Computed values

When H2 on Rh(211) in the presence of preadsorbed acac (2.2 ligands/nm²) (1.78 nm² cell, acac: acetylacetonate) is calculated with rev-vdW-DF2 (remark: it may split as it lands), the net adsorbate charge (Bader partitioning of the electron density) is 0.04 e, the adsorption-induced work function change is -0.17 eV and the highest harmonic wavenumber of the adsorbate is 2427 cm⁻¹.